{"compound": "Al(N(CH3)2)3Cl on Al/Rh-terminated RhAl(110)", "method": "rev-vdW-DF2", "q_Bader(ads) [e]": -0.82, "ΔΦ (after minus before adsorption) at one adsorbate per 1.77 nm² [eV]": -0.44, "highest harmonic vibrational frequency of the adsorbate [cm^-1]": 3077}
{"compound": "H solute at the Σ11 (332)/[1-10] symmetrical tilt grain boundary of bcc Mo", "system": "one segregated atom for every 0.93 nm² of boundary", "method": "r²SCAN", "remark": "only its sign was checked against measurements", "Rice-Wang strengthening energy per solute atom (positive = strengthening, negative = embrittling), solute in its most stable site on either fracture surface [eV]": -0.58, "change in work of separation per unit area (solute at its most stable site on either fracture surface) [J m⁻²]": -0.10}
{"compound": "a-InGaZnO (In:Ga:Zn = 2:2:1)", "system": "Zn atom (bonded to 4 O at 1.95 to 2.05 Å), quenched structure 8, no defects", "method": "HSE06 on r2SCAN geometries", "remark": "such values missed their lab check; a learned potential made the glass", "⁶⁷Zn NQCC (C_Q) [MHz]": -12.5}
{"compound": "α-SnO", "system": "chlorine replacing oxygen (Cl_O)", "method": "HSE06", "shortest Cl–Sn bond length, q = +1 [Å]": 2.54, "Cl off-site displacement, q = +1 [Å]": 0.68}
{"compound": "SiH3Cl adsorbed on bare W(110)", "system": "coverage 0.88 per nm², intact", "method": "vdW-DF2", "remark": "at best metastable, as a reacted form is lower in r2SCAN+rVV10", "shortest adsorbate–surface Si–W distance [Å]": 2.56}
{"compound": "the gas-phase dissociation Si2 → Si + Si", "system": "parent molecule: disilicon", "method": "B2GP-PLYP-D3(BJ)//ωB97X-D3(BJ)", "remark": "not checked against measurements", "bond cleavage energy at 0 K [eV]": 3.20}
{"compound": "diamond cubic Si", "system": "substitutional zinc complexed with interstitial nickel (Zn_Si–Ni_i), overall spin moment 2 μB when the defect charge is 0, 1 μB when it is -1", "method": "DD-r2SCAN", "remark": "the spin is unsure; from an extrapolated curve; such barriers missed their lab check, and real ones can be far lower", "ΔEb for electron capture, q = 0 (classical, from potential energy curves along the configuration coordinate) [eV]": 0.53, "height of the crossing point above the initial-state minimum in the configuration coordinate diagram, hole capture at q = -1 [eV]": 1.79}
{"compound": "CH3/Ru(0001) adsorption system", "method": "r2SCAN+rVV10//rev-vdW-DF2", "remark": "the same calculation in rev-vdW-DF2 missed its lab check on binding energies", "G_ads (harmonic), 10 Pa, 200 °C [eV]": -1.25, "G_ads (harmonic), 10 Pa, 300 °C [eV]": -1.00, "G_ads (harmonic), 10 Pa, 400 °C [eV]": -0.76}
{"compound": "amorphous InGaZnO4", "system": "Ga atom (bonded to 4 O; 2.75 Å from the defect) at interstitial H (charge -1; as a hydroxyl; nearest metals In at 2.6 Å, Zn at 2.6 Å, Ga at 2.7 Å, Ga at 2.8 Å and In at 3.0 Å)", "method": "r²SCAN", "remark": "such values missed their lab check; a learned potential made the glass; metals trap two of the electrons, and in HSE06 such forms are almost never as stable as charge +1; includes a lasting rearrangement of the glass", "gallium-71 quadrupolar coupling C_Q [MHz]": 13.0, "asymmetry parameter of the nuclear quadrupole interaction": 0.68}
{"compound": "hydroxylated α-Al2O3(0001) with 15.3 bridging OH/nm²", "system": "reaction OH* + CF3COOH → O2CCF3* + H2O (surface group's replacement), surface supercell of 1.37 nm²", "method": "r2SCAN+rVV10", "formed Al-O bond length in the final state (FS) [Å]": 1.90}
{"compound": "rutile SnO2", "system": "interstitial phosphorus (P_i), Δμi = 0 for all elements, relative to the elemental phases", "method": "HSE06", "remark": "a lower state may be missing; not checked against measurements", "ΔEf(q = +3) with the Fermi energy at the VBM [eV]": -5.08}
{"compound": "OH-terminated amorphous SiO2 (4.1 OH nm⁻²)", "system": "HfCl4 adsorbed on a full inhibitor layer of acetic acid (bound by AcOH + OH* → C2H3O2* + H2O; 3.4 per nm²), less one molecule per cell,, supercell area of 1.45 nm²", "method": "r2SCAN+rVV10", "remark": "one patch of a glass that a learned potential made; the slab has a lower form", "shortest Hf–O distance between the molecule and an inhibitor (Hf in the molecule, O in the inhibitor) [Å]": 2.29, "vertical distance of the precursor's Hf above the undisturbed layer's highest heavy atom [Å]": -0.5, "q_Bader of the adsorbed molecule [e]": -0.04}
{"compound": "N_S defect in freestanding single-layer 2H-WS2 at +2% biaxial strain", "method": "r2SCAN+rVV10", "remark": "such values missed their lab check", "trap level Et − Ev (+/0) [eV]": -0.15, "donor ionization energy (+/0) [eV]": 1.62, "Fermi-level position of the +1/0 charge-state transition, with the vacuum level as zero [eV]": -5.97, "acceptor ionization energy (0/-) [eV]": 0.78, "trap depth Ec − Et (0/-) [eV]": 0.69, "Fermi-level position of the 0/-1 charge-state transition, with the vacuum level as zero [eV]": -5.04}
{"compound": "gas-phase dissociation SiCp⁺ → Si + Cp⁺", "method": "ωB97M-V//ωB97X-D3(BJ)", "remark": "not checked against measurements", "dissociation energy D_0 [eV]": 6.62}
{"compound": "the transition state of the gas-phase ligand exchange WF6 + BCl3 → WClF5 + BCl2F", "system": "singlet path, step 1 of 2", "method": "ωB97X-D3(BJ)", "tungsten–fluorine distance for the bond that the reaction cleaves [Å]": 1.95, "Mayer bond order of the W–F bond broken in the reaction": 0.72, "boron–chlorine distance for the bond that the reaction cleaves [Å]": 1.82, "Mayer bond order of the B–Cl bond broken in the reaction": 1.04, "W–Cl separation for the bond created by the reaction [Å]": 2.89, "Mayer bond index of the W-Cl bond that the reaction creates": 0.31}
{"compound": "NbAl3", "space_group": "I4/mmm", "system": "F at a vacancy trap on the Nb sublattice, fluorine with 2 Al in its first coordination shell", "method": "r²SCAN", "Bader charge on F [e]": -1.03, "F Bader volume [Å3]": 11.9}